the ZnSe(100) [F4̄3m]/SrSe(100) [Fm3̄m] interface was studied in r²SCAN+rVV10, where its interfacial work of separation equals 0.20 J/m², its minimum interfacial distance equals 3.23 angstrom and its interfacial dipole energy equals 0.34 eV. Pnma Bi2S3(100) on P-4m2 Ga2AsP(100) [zincblende (110)] was studied in r²SCAN+rVV10, where its interfacial work of separation equals 0.49 J/m², its minimum interfacial distance equals 2.45 angstrom and its interfacial dipole energy equals -0.61 eV. C2/c Nb2O5(001) on I4/mmm Ca2ZnN2(110) was studied in r²SCAN+rVV10, where its interfacial work of separation equals 1.74 J/m², its minimum interfacial distance equals 1.98 angstrom and its interfacial dipole energy equals 2.20 eV. Within r²SCAN+rVV10, the Pr₂O₃(110) [Ia3̄]/Mg₂Ge(110) [Fm3̄m] interface is found to have an interfacial work of separation of 1.41 J/m², a minimum interfacial distance of 1.89 angstrom and an interfacial dipole energy of -2.28 eV. the Ba₅Nb₄O₁₅(0001) [P3̄m1]/Li₂PdO₂(011) [Immm] interface was studied in r²SCAN+rVV10, where its interfacial work of separation equals 1.15 J/m², its minimum interfacial distance equals 2.00 angstrom and its interfacial dipole energy equals -1.25 eV. Within r²SCAN+rVV10, the TiO(201) [C2/m]/PdTe(101̄0) [P6₃/mmc] interface is found to have an interfacial work of separation of 2.03 J/m², a minimum interfacial distance of 2.51 angstrom and a contact potential of -2.01 eV. Within r²SCAN+rVV10, the Rb₂S(110) [Fm3̄m]/Te₃SeO₈(001) [P1̄] interface is found to have an interfacial work of separation of 0.45 J/m², a minimum interfacial distance of 2.22 angstrom and an interfacial dipole energy of -1.40 eV. P-4m2 AlGaAs2(100) [zincblende (110)] on Fm-3m K2O(111) was studied in r²SCAN+rVV10, where its interfacial work of separation equals 0.31 J/m², its minimum interfacial distance equals 3.33 angstrom and its interfacial dipole energy equals 2.15 eV. Within r²SCAN+rVV10, Pa-3 MgTe2(100) on R-3m BaNiF6(10-10) is found to have an interfacial work of separation of 0.95 J/m², a minimum interfacial distance of 1.91 angstrom and an interfacial dipole energy of -2.01 eV. the NiSi₂(111) [Fm3̄m]/BaZnOS(001) [Cmcm] interface was studied in r²SCAN+rVV10 (remark: this method failed a lab check: work of separation), where its interfacial work of separation equals 0.77 J/m². the CuInS₂(110) [I4̄2d]/CuBr(110) [F4̄3m] interface was studied in r²SCAN+rVV10, where its interfacial work of separation equals 0.80 J/m², its minimum distance across the interface equals 2.18 angstrom and its dipole at the interface equals -0.10 eV. the NiAl(110)/delafossite-type PtCoO₂(112̄0) interface was studied in r²SCAN+rVV10 (remark: this method failed its lab check), where its interfacial work of separation equals 2.79 J/m², its Wad (capped at 2γ_metal) equals 2.79 J/m² and its wetting angle equals 67 deg. Within r²SCAN+rVV10, the MgF₂(101) [P4₂/mnm]/AlTaO₄(001) [Pbcn] interface is found to have an interfacial work of separation of 2.15 J/m², a minimum interfacial distance of 1.89 angstrom and an interfacial dipole energy of -0.81 eV. Within r²SCAN+rVV10, the Ni(001)/X2 oxyorthosilicate-type Y₂SiO₅(001) interface (remark: this method failed a lab check: a work of adhesion's change between two substrates) is found to have an interfacial work of separation of 1.37 J/m², a Wad (capped at 2γ_metal) of 1.37 J/m² and a wetting angle of 122 deg. Within r²SCAN+rVV10, the Au(001)/fluorite-type SrF₂(111) interface (remark: this method failed a lab check: a work of adhesion's change between two substrates) is found to have an interfacial work of separation of 0.45 J/m², a Wad (capped at 2γ_metal) of 0.45 J/m² and a wetting angle of 133 deg. Within r²SCAN+rVV10, Al(111) on W-ended WC(0001) (tungsten carbide structure) (remark: this method failed its lab check) is found to have an interfacial work of separation of 4.09 J/m², a Wad (capped at 2γ_metal) of 2.06 J/m² and a wetting angle of 0 deg.